DFT results

Zr₆C₂B (P3̄1m, no. 162) (with the lattice vectors of Zr₆C₂N) was studied in r2SCAN meta-GGA, where its ⟨d_NN⟩ equals 2.289 Å and its average distance from the B site to its 6 nearest neighbors equals 2.344 Å.
Within r2SCAN meta-GGA, Sr₂TeH₂ (I4/mmm, no. 139) (remark: without LO-TO splitting) is found to have a highest phonon wavenumber at q = 0 (without LO–TO splitting) of 908 cm-1.